At the LDA level, AgCoMnSn [No. 216] shows a V/N of 14.5 A^3/atom.
According to HSE, Ba2O8P2Sr [No. 166] has a calculated band gap of 7.32 eV.
At the r²SCAN level, ordered Si0.5Ge2.5N4 [No. 6] (remark: doubtful: it includes the strain energy of another functional's geometry) shows an E_f of -0.34 eV atom⁻¹.
According to GGA-PBEsol, O6SnSr2Ti [No. 225] (-1% biaxial strain in the (001) plane) (remark: doubtful) has an average electron effective mass of 2.77 m_0.